Simulation summary

Compound; Symmetry; Case; experiment; Method; Remark; Result
MgY₂S₄; Cmc2₁, No. 36; neutral native sulfur interstitial (Sᵢ), calculated in a cell of 42 atoms; undoped MgY2S4 (monoclinic): band gap = 2.38 eV; HSE06; -; "calculated largest eigenvalue gap in the neighborhood of the Fermi level 2.329 eV; calculated HOMO-LUMO gap 2.329 eV"
CaSn₂S₅; Pmmn, No. 59; sheet, 1 ML; -; optB88-vdW; doubtful; orientationally averaged effective hole mass (harmonic average) 0.679 m₀
FeNi5; P4/mmm; (110) surface, 6.9 Å film; -; HSE06; -; "near-Fermi-level density of states (DOS, window half-width ≈ 0.2 eV) 0.188 states/eV per atom; electron spin polarization in an energy window around EF 15.91 %; maximum atom-resolved spin moment 3.417 Bohr magnetons"
MgLa₂Zn; P4/mmm, No. 123; -; -; r2SCAN+SOC; doubtful: it includes the strain energy of another functional's geometry; heat of formation -0.2 eV atom⁻¹